First-principles data

formula; space group; system; functional; remark; solution enthalpy referenced to the pure solute element [eV]
MgNi3B2; P6422, hexagonal; isolated Cu solute atom; DFT (r2SCAN); "it replaces Ni; with a chemical potential of -0.6 eV for the replaced atom"; 0.04